With PBEsol, we obtain for CaRu₂GeP (I4mm) (remark: without LO-TO splitting) a highest optical phonon frequency at Γ of 381 1/cm. With HSE06, we obtain for HfTi2GaB (P4/mmm) an electronic density of states near the Fermi level (within about 0.2 eV) of 0.440 states/eV per atom, a G_VRH of 108.0 GPa, an isotropic Young's modulus in the Voigt–Reuss–Hill (VRH) scheme of 258.0 GPa, an elastic constant C11 of 333.9 GPa, an elastic constant C12 of 49.87 GPa and an elastic constant C13 of 36.38 GPa. With PBEsol, we obtain for Zr3Si4C7 (R3m) (remark: doubtful) an orientationally averaged electronic relative permittivity ε_r,∞ of 14.75 and a long-wavelength index of refraction (isotropic average) of 3.840. Calculations on Bi₁₂SnO₂₀ (bismuth tin oxide) (I23) (uniaxially strained by -2.4% along [111]) with r2SCAN yield a strain energy per atom of 2.106 meV atom⁻¹ and a uniaxial stress (tension positive) of -1.715 GPa.